{"formula": "C4H12Br4FeAs", "sg": "F-43m, No. 216", "xc": "HSE06+D3", "ρ_calc [g cm⁻³]": 2.435, "average nearest-neighbor distance [Å]": 1.411, "unit-cell parameter a [Å]": 11.17, "mean distance d_avg of the 4 nearest atoms from the As site [Å]": 1.908}